Calculated properties

r2SCAN+rVV10 gives CuBa in R-3m a relaxation strain of the exfoliated layer of -0.4 %, a layer-to-layer distance in the crystal of 8.23 Å and a closest interlayer contact distance of 4.83 Å.
r2SCAN+rVV10 predicts that Sn₃S₄ in R-3m has a relaxation strain of the exfoliated layer of -0.3 %, a layer-to-layer distance in the crystal of 12.39 Å and a closest interlayer contact distance of 3.64 Å.
r2SCAN+rVV10 gives Zr₅P₂S₄ in R-3m a relaxation strain of the exfoliated layer of 0.0 %, a layer-to-layer distance in the crystal of 18.76 Å and a closest interlayer contact distance of 3.59 Å.
r2SCAN+rVV10 gives HfBiSe in P3m1 a relaxation strain of the exfoliated layer of 0.5 %, a layer-to-layer distance in the crystal of 7.13 Å and a closest interlayer contact distance of 3.87 Å.
r2SCAN+rVV10 predicts that RhNbS₄ in Pmn2₁ has a relaxation strain of the exfoliated layer of 0.0 %, a layer-to-layer distance in the crystal of 5.86 Å and a closest interlayer contact distance of 3.47 Å.
r2SCAN+rVV10 gives AlRhCa₂ in R3m a relaxation strain of the exfoliated layer of 1.5 %, a layer-to-layer distance in the crystal of 7.51 Å and a closest interlayer contact distance of 4.24 Å.
r2SCAN+rVV10 predicts that Hf₂AsS₂ in R-3m has a relaxation strain of the exfoliated layer of 0.0 %, a layer-to-layer distance in the crystal of 9.01 Å and a closest interlayer contact distance of 3.65 Å.
r2SCAN+rVV10 gives Ca₄Te₃ in R-3m a relaxation strain of the exfoliated layer of -0.7 %, a layer-to-layer distance in the crystal of 14.36 Å and a closest interlayer contact distance of 4.07 Å.